When hexagonal TaScN2 (space group P6_3/mmc, no. 194) is calculated with r²SCAN, the nearest neighbours (Sc–N) is 2.20 Å and the nearest neighbours (Ta–N) is 2.21 Å. We ran r²SCAN with HSE06 band edges on V_{O} in hexagonal barium aluminum oxide (space group P6_3, no. 173) (site 6c at 0.18 0.68 0.74, in the growth that favours it most) (remark: further charges may be stable) and found that its formation energy with Fermi level at valence band top (charge +2) is -5.17 eV, its formation energy with Fermi level at valence band top (charge +1) is -2.07 eV and its formation energy with Fermi level at valence band top (charge 0) is 0.97 eV.